Formula & Space group & System & Method & Remark & Result \\
\hline
tetragonal ScGa$_{3}$Al$_{2}$N$_{6}$ & P$\bar{4}$m2, No. 115 & - & r2SCAN & - & hole mass (harmonic mean over directions) 0.784 m_e \\
tetragonal MgPtSi & P4/nmm, No. 129 & - & PBEsol & - & lowest optical phonon at the zone centre (negative if imaginary) 38.01 cm⁻¹ \\
tetragonal Rb$_{2}$PbF$_{2}$Cl$_{2}$ & I4/mmm, No. 139 & at the lattice parameters of Cs$_{2}$PbF$_{2}$Cl$_{2}$ & HSE06 & - & mean distance to the nearest neighbour 2.884 Å; mean distance from the Rb site to its 9 nearest neighbours 3.491 Å \\
trigonal KLi$_{5}$Bi$_{2}$ & P3m1, No. 156 & - & r2SCAN & - & lowest optical phonon at the zone centre (negative if imaginary) 30.97 cm⁻¹ \\
trigonal Mo$_{3}$SnS$_{7}$Te & P3m1, No. 156 & - & r2SCAN+D3(BJ) & - & formation energy -0.68 eV/atom \\
tetragonal Cd$_{2}$HgSe$_{3}$ & P$\bar{4}$m2, No. 115 & - & PET-OMat-S (machine-learned potential) & - & mean lattice thermal conductivity at 300 K 1.568 W/(m K); lattice thermal conductivity across the c axis at 300 K 1.711 W/(m K); lattice thermal conductivity along the c axis at 300 K 1.281 W/(m K); mean lattice thermal conductivity at 300 K with a single isotope of each element 1.578 W/(m K) \\
rhombohedral RbSbTe$_{2}$ & R$\bar{3}$m, No. 166 & - & HLE17 & - & electron effective mass 0.20 m_e \\
monoclinic Cu$_{3}$AuF$_{8}$ & C2/m, No. 12 & - & r2SCAN+D3(BJ) & not the ground state & volume 12.4 Å³/atom \\